[r2SCAN+U] monoclinic V2CeBa3O9 [C2]: nearest neighbours (V–O) = 1.80 Å, nearest neighbours (Ce–O) = 2.19 Å, nearest neighbours (Ba–O) = 2.76 Å
[DFT (r2SCAN)] orthorhombic Fe10HfLa [Pmmm]: sizes of spin moments (with spin-orbit coupling, La) = 0.30 μB, sizes of spin moments (with spin-orbit coupling, Hf) = 0.53 μB, net spin moment (with spin-orbit coupling) = 23.76 μB per formula unit
[r2SCAN+rVV10] NiPtTe2 [R3m]: unscreened plasma energy of free electrons = 5.65 eV, least unscreened plasma energy over polarisations = 4.46 eV, lowest plasmon = 18.30 eV, plasmonic quality −ε1/ε2 at 633 nm = 0.64, sunlight absorbed by an opaque piece = 37 %, daylight through a 10 nm film = 32 %
[DFT (r2SCAN)] tetragonal Pd9ZrHf2 [P4/mmm]: resistivity times mean free path along worst axis = 60.0 ×10⁻¹⁶ Ω m²
[r2SCAN+rVV10] orthorhombic BiSnGaSr2 [Pmmn]: colour CIELAB (L*) = 72, colour CIELAB (a*) = -1, colour CIELAB (b*) = 6, colour CIELAB (C*) = 6
[DFT (r2SCAN)] orthorhombic Ga2NiLu [Cmcm]: permittivity at 633 nm (ε1) = -3.2, permittivity at 633 nm (ε2) = 25
[DFT (r2SCAN)] orthorhombic Ga4Ni4Y3 [Immm]: colour CIELAB (L*) = 81, colour CIELAB (a*) = 0.00, colour CIELAB (b*) = 8, colour CIELAB (C*) = 8
[DFT (r2SCAN)] Rh4IrCu [C2/m]: electrons per atom (filled shells, Rh 4d) = 8.2, band centre from the Fermi level (filled shells, Rh 4d) = -3.04 eV, electrons per atom (filled shells, Ir 5d) = 7.8, band centre from the Fermi level (filled shells, Ir 5d) = -3.68 eV, electrons per atom (filled shells, Cu 3d) = 9.7, band centre from the Fermi level (filled shells, Cu 3d) = -2.73 eV
[DFT (r2SCAN)] tetragonal YB2C [P4_2/mbc]: reflectance (450 nm) = 28 %, reflectance (550 nm) = 31 %, reflectance (633 nm) = 38 %, reflectance (650 nm) = 40 %
[DFT (r2SCAN)] Mg3PdAg2 [P-3m1] (remark: metallic, and in good metals electrons carry most of the heat): bulk over shear modulus = 2.48, longitudinal sound speed = 4.41 km/s, transverse sound speed = 2.26 km/s, mean sound speed = 2.53 km/s, Debye temperature = 291 K, minimum lattice thermal conductivity = 0.74 W/(m K)
[r2SCAN+rVV10] tetragonal La2GeS [I4_1/amd]: permittivity at 633 nm (ε1) = 3.0, permittivity at 633 nm (ε2) = 8.6
[DFT (r2SCAN)] tetragonal PtNiCo [I4mm]: absorption of a small sphere in water (400 to 700 nm) = 13 μm²/μm³, absorption of a small sphere in water (700 to 1350 nm) = 3.3 μm²/μm³